Crystal  Symmetry  Case  Functional  Remark  net μ_spin per cell [μ_B]  Largest atomic spin magnetic moment [μ_B]
pyrite-type platinum diphosphide  Pa-3, cubic  neutral missing P atom, 24-atom supercell  PW91  doubtful  0.070  0.012
zincblende Si0.5Sn0.5  -  neutral missing Sn atom, 32-atom supercell  PBE+rVV10L  -  0.000  0.000
ordered Sn0.5Si0.5O2  Cmmm, orthorhombic  Bi-for-Sn substitution, 1 of 4 replaced  HSE06  doubtful  0.000  0.000
ordered In0.25Ga0.75Se0.75S0.25  P3m1, trigonal  Cd-for-In substitution, at a (0001) biaxial strain of +2% (ordered structure's axes), site fraction 1/4  revPBE+D3(BJ)  doubtful  0.000  0.000
GeSi5C5Sn  R3, rhombohedral  P-for-Si substitution (site 2 of 3), 1 of 10 replaced  r²SCAN  doubtful  0.125  0.027
chromium silicon telluride  R-3, rhombohedral  neutral C interstitial defect, 30-atom supercell  rev-vdW-DF2  -  16  3.029
ordered Ga0.5Al0.5N  Pmc2_1, orthorhombic  neutral H interstitial defect, 32-atom supercell  PBE  -  1  0.333
Na3VO4  I-42m  Sn substituting for V, under +2.4% of biaxial strain in the (001) plane, 1 in 4  PBEsol  -  1  0.157
ZrSiO4  C2  Ga substituting for Si, 25% Ga  MS2  -  1  0.427
MoAsBr  -  S-for-Br substitution in a sheet, 1 of 12 replaced  PBEsol  doubtful: the moment doesn't fit the electron count, so bands are partly filled on this k-mesh  0.500  0.046
LiCu3Al4O8 (lithium copper aluminum oxide)  C2, monoclinic  Zn-for-Al substitution (site 1 of 3), 1 of 8 replaced  PBEsol  -  0.999  0.274
copper(I) tetrachloroaluminate  P-42c, tetragonal  Sn-for-Al substitution, 1 of 4 replaced  LDA  -  0.960  0.183
zirconium diselenide  P2_1/c, monoclinic  Nb-for-Zr substitution, Nb doping level: 25%  AM05  doubtful: the moment doesn't fit the electron count, so bands are partly filled on this k-mesh  0.810  0.546
Al3PSb2  I-4m2, tetragonal  Se-for-P substitution, 1 of 5 replaced  LDA  doubtful  0.000  0.000
ordered MgSe0.4Te0.6  C2/m, monoclinic  neutral missing Mg atom (site 3 of 3), 40-atom supercell  PBE  doubtful  0.381  0.027
ordered Ga0.5Al0.5B2N3  P3m1, trigonal  Pb-for-Al substitution, 1 of 4 replaced  LDA  -  1  0.169
K3TaO8 (potassium tantalum oxide)  I-42m, tetragonal  Ti-for-Ta substitution, 1 of 4 replaced  r2SCAN+D3(BJ)  -  1  0.111
scandium aluminate  R3c, rhombohedral  Sn-for-Al substitution, 1 of 8 replaced  LDA  -  0.998  0.261
Mg2B2O5  P-1  N substituting for O (site 1 of 5), 5% N  r²SCAN  -  1  0.588
beta-yttrium pyrosilicate  C2/m, monoclinic  Ga-for-Si substitution, Ga doping level: 12.5%  LDA  -  0.971  0.500
ordered Hf0.5Zr0.5O2  Pc, monoclinic  F-for-O substitution (site 4 of 4), F doping level: 12.5%  r²SCAN  doubtful  0.999  0.137
ordered GaAs0.6Sb0.4  Cm, monoclinic  neutral missing Ga atom (site 5 of 5), 30-atom supercell  PBEsol  doubtful: the moment doesn't fit the electron count, so bands are partly filled on this k-mesh  0.532  0.053
lanthanum niobate  I4_1/a, tetragonal  Sr-for-La substitution, 1 of 4 replaced  PBE  doubtful: it relaxed to a cell whose proportions differ from the given one's by over 8%  0.999  0.069
alpha-lithium aluminum oxide  R-3m, rhombohedral  Cd-for-Li substitution, 1 of 16 replaced  PBEsol  -  0.926  0.190